{"formula": "Cl on N's site in a stack of amorphous HfO2 between TiN(001) electrodes", "case": "in the electrode's outer plane at interface 1, at a site bonded to 5 Ti, 8.6×10¹³ per cm²", "xc": "LAK", "remark": "one site in one model", "Q_Bader(Cl) [e]": -0.84}